First-principles data

Q: What does r2SCAN-D4//ωB97X-D3(BJ) give for the gas-phase DEA pathway of AlCl2(NC4H8) with AlCl2⁻ as the ionic fragment and NC4H8 as the neutral fragment (ligand: pyrrolidino) (remark: not checked against measurements)?
A: The thermochemical reaction threshold ΔE(0 K) is 1.54 eV.